First-principles data

Formula, System, Method, Remark, Result
Ge-site-doped SiGe (F-43m) with 3.7×10²⁰ V atoms per cm³ (1.56% of that sublattice), "ordered alloy, neutral dopants in a periodic supercell, undoped r2SCAN lattice parameters, without SOC", r2SCAN, not checked against measurements, "average majority-spin V d-level energy in the conduction band above the valence-band edge 1.24 eV; minimum energy of the spin-majority V d level in the CB, measured from the valence band maximum 1.01 eV; upper edge of the majority-spin V d band in the conduction band, above the VBM 1.59 eV; electron filling of the spin-majority V d-derived level in the conduction band 0.0 %; V site-projected fraction of the majority-channel V d-like CB states 41 %"
PtS₂-supported PtSSe layer (Se-Pt-S bottom to top) in AbC BcA registry, "registry given bottom first, anions in caps, strained to a shared lattice constant a", HSE06-D3(BJ) on r2SCAN+rVV10 geometries, not checked against measurements, potential step (top vacuum minus bottom vacuum) -688.5 mV
"amorphous multicomponent oxide with In, Ga and Zn cations in a mole ratio of 4:1:1", "O atom (of a hydroxyl; neighbours In at 2.16 Å (which has 6 O), In at 2.32 Å (6 O), In at 2.48 Å (6 O); H at 0.983 Å; 0.98 Å from the defect) at interstitial H (charge -1; as a hydroxyl; nearest metals In at 2.5 Å, In at 2.5 Å, Zn at 2.5 Å, In at 2.8 Å and In at 3.0 Å)", r2SCAN, "not checked against measurements; a learned potential made the glass; metals trap two of the electrons, and in HSE06 such forms are almost never as stable as charge +1; includes a lasting rearrangement of the glass; without the cell's charged background, about 0.2 eV higher per unit of positive charge; with the core hole its sign may differ", initial-state ΔBE(O 1s) vs. the O mean in the defect-free film 0.65 eV; defect-induced initial-state shift in the O 1s binding energy of the same atom 1.32 eV
SiH3SiH2 adsorbed on Mo(321) precovered with 3.6 N(CH3)2 per nm², 1.11 nm² cell, RPBE//rev-vdW-DF2, the same calculation in rev-vdW-DF2 missed its lab check on clean surfaces; an adsorbed state may be short-lived; an adsorbate has partly split, adsorption energy difference from the bare surface (positive if weaker) 3.16 eV
the reaction NiCl2* + SiI3* → NiCl* + SiClI3* on Ni/Si-terminated NiSi(010) (axes b < a < c), -, rev-vdW-DF2, a reactant or product has no intact minimum; further bonds break past the saddle, Ni-Cl separation at the saddle point for the dissociating bond 2.66 Å; d(Cl–Si) at the transition state for the incipient bond 3.14 Å; magnitude of the TS imaginary frequency with the slab atoms held fixed 89 cm^-1; total net Bader charge of the adsorbed species in the TS geometry -1.59 e; zero-point energy contribution to the forward activation barrier -0.01 eV
hydroxylated (001) surface of anatase TiO₂ with 4.7 terminal OH groups per nm², "surface Ti atom (bonded to 4 O, and to O of the adsorbate; 1.5 Å below the adsorbate-free surface's top heavy atom) beside reacted MeCHO (turned into C2H5O2 (with OH from the slab, on Ti)), surface coverage 0.78 nm⁻²", r2SCAN ΔSCF on r2SCAN+rVV10 geometries, "the real surface's full reconstruction is left out; its calibration, in a metal, may not carry over; other products may be lower; less sure for a transition metal in a compound", "Ti 2p3/2 core-level binding energy (CLBE, from the surface's pre-adsorption vacuum level, aligned to one measured peak) 463.10 eV"
a single Ag adatom on bare InP(110), -, transition-state theory on r2SCAN+rVV10, this method missed its lab check on barriers, single-path hopping rate in the most favorable direction at 25 °C 4.3e+07 s⁻¹; single-path hopping rate in the most favorable direction at 100 °C 3.4e+08 s⁻¹; single-path hopping rate in the most favorable direction at 250 °C 3.7e+09 s⁻¹; single-path hopping rate in the most favorable direction at 400 °C 1.4e+10 s⁻¹
gas-phase ligand exchange between In(C₂H₅)(CH₃)₂ and Zn(C₂H₅)₂ to form In(C₂H₅)₂(CH₃) and Zn(C₂H₅)(CH₃), -, r2SCAN-D4//ωB97X-D3(BJ), not checked against measurements, enthalpy of reaction at 298 K -4.5 kJ/mol
"amorphous multicomponent oxide with In, Ga and Zn cations in a mole ratio of 2:1:2", hydroxyl's O at interstitial H (charge +1), r2SCAN with a full core hole, such values missed their lab check; a learned potential made the glass; some sites aren't minima in HSE06; some sites include a lasting rearrangement of the glass, "site-to-site variation (1σ) in the O K-edge XAS centroid energy across 28 sites 0.28 eV; E_centroid (O K-edge XAS, 528–548 eV, 1 eV broadening, calibrated to expt. ZnO peak, avg. of the 4 sites bonded to 2 In) 539.19 eV; centre of gravity of the oxygen K-edge absorption spectrum in the range 528–548 eV (broadened by 1 eV, calibrated to the experimental ZnO peak), mean for the 3 sites with 2 In and 1 Ga nearest neighbours 539.78 eV; centre of gravity of the oxygen K-edge absorption spectrum in the range 528–548 eV (broadened by 1 eV, calibrated to the experimental ZnO peak), mean for the 6 sites with 2 In and 1 Zn nearest neighbours 539.34 eV; centre of gravity of the oxygen K-edge absorption spectrum in the range 528–548 eV (broadened by 1 eV, calibrated to the experimental ZnO peak), mean for the 4 sites with 1 In and 1 Zn nearest neighbours 539.42 eV; centre of gravity of the oxygen K-edge absorption spectrum in the range 528–548 eV (broadened by 1 eV, calibrated to the experimental ZnO peak), mean for the 4 sites with 1 In and 2 Zn nearest neighbours 539.23 eV"
one additional Cl atom incorporated in an amorphous W₂N matrix, "no ZPVE, mean of per-cell values", PBEsol on rescaled r2SCAN geometries, "not checked against measurements; the glass itself settled at a site, which makes this unsure; a cell of the glass isn't fully settled; a most stable site has a host atom moved to another place, and a lower one may have been missed; a learned potential made the glass", "solution energy per atom at the energetically most favourable site, relative to Cl₂(g) -0.03 eV"
Re_1 on Cu(111), -, PBEsol, the same calculation in r2SCAN+rVV10 missed its lab check on metal adatoms, atomic adsorption energy with respect to the isolated atom (negative means binding) -3.325 eV
Rh(100): cyclo[CH(CH₂CH₃)CH₂CH₂CH₂CH₂]* → cyclo[C(CH₂CH₃)CH₂CH₂CH₂CH₂]* + H*, -, harmonic transition-state theory on r2SCAN+rVV10//rev-vdW-DF2, the same calculation in rev-vdW-DF2 missed its lab check on barriers, "log10 of the forward rate constant in s⁻¹ at 200 °C 7.8; log10 of the forward rate constant in s⁻¹ at 300 °C 8.7; log10 of the forward rate constant in s⁻¹ at 400 °C 9.3; 300 °C reverse rate constant per site at unit coverages, log10(k/s⁻¹) 6.9; log10 of the reactive sticking probability at 300 °C 0.0"